Task: estimate the PET-MAD-S 1.6 (machine-learned potential) result for ordered Sn0.25Ge0.75F2 (space group No. 5).
Answer: compression modulus 14 GPa

Task: estimate the PET-OMAD-S (machine-learned potential) result for In4AlGaP4As2 (space group No. 8).
Answer: compression modulus 64 GPa

Task: estimate the LDA result for antimony tribromide (space group No. 12).
Answer: compression modulus 17 GPa

Task: estimate the MACE-MPA-0 (machine-learned potential) result for CoCuSi2 (space group No. 26) (remark: doubtful: it relaxed to a cell whose proportions differ from the given one's by over 8%).
Answer: compression modulus 141 GPa

Task: estimate the MACE-MPA-0 (machine-learned potential) result for WVO4 (space group No. 65) (remark: doubtful: it relaxed to a cell whose proportions differ from the given one's by over 8%).
Answer: compression modulus 186 GPa

Q: What does PET-MAD-S 1.6 (machine-learned potential) give for ordered WSi1.5Ge0.5 (space group No. 38)?
A: The compression modulus is 193 GPa.

Task: estimate the r²SCAN result for Hg2ZnTe2S (space group Cm).
Answer: compression modulus 48 GPa

Task: estimate the SevenNet-l3i5 (machine-learned potential) result for RuCuAl4 (space group No. 166).
Answer: compression modulus 93 GPa

Q: What does PET-OMAD-S (machine-learned potential) give for Pt2CdGa3 (space group No. 224)?
A: The compression modulus is 115 GPa.

Task: estimate the PBE result for Cd3PbSe4 (space group No. 221).
Answer: compression modulus 55 GPa

Task: estimate the SevenNet-0 (machine-learned potential) result for FeCo2Pd3 (space group No. 8) (remark: doubtful: it relaxed to a cell whose proportions differ from the given one's by over 8%).
Answer: compression modulus 135 GPa

Q: What does MACE-MPA-0 (machine-learned potential) give for palladium(II) sulfide (space group No. 131)?
A: The compression modulus is 100 GPa.